Simulation summary

Calculations on Eu substituting for La in La2YLuO6 [P21/c] (1 in 8) with DFT (r2SCAN) yield a substitution energy E_sub of 1.74 eV.
Calculations on the (100) face of NbWMo3 [I4mm] (film thickness 11.1 Å) with hybrid DFT (HSE06) (remark: doubtful: it includes the strain energy of another functional's geometry) yield a surface formation energy of 3.85 J/m².
Calculations on a neutral silver vacancy defect (Vac_Ag) (next to 6 Ca and 3 Sr) in SrCa4Ag2 [P2_1/m] (28-atom host supercell, chemical potentials taken from the elemental phases) with MACE-MPA-0 (machine-learned potential) yield a formation energy E_f of 1.11 eV.
Calculations on a cadmium-for-silicon substitution (Cd_Si) (site 3 of 7) in 21R-silicon carbide (14.3% Cd doping) with DFT (PBEsol) yield a calculated E_gap (HOMO-LUMO) of 0.000 eV.
With DFT (PBEsol), we obtain for ordered Sc0.75In0.25N [Pmmn] a V/N of 11.5 Å³/atom.
With DFT (PBEsol), we obtain for a neutral Cs interstitial in CsPbBiCl6 [P312] (27-atom cell, from the pure elements) (remark: doubtful) a formation energy E_f of -0.87 eV.
Calculations on TiAlCoCu2 [Cmcm] with EAM (force field) yield an ω_max(Γ) of the simulation cell of 302.8 cm⁻¹.
With WC, we obtain for the (10-10) face of CaSn2Te3 [P-3m1] (film thickness 11.6 Å) (remark: doubtful: it includes the strain energy of another functional's geometry) a surface formation energy of 0.51 J/m².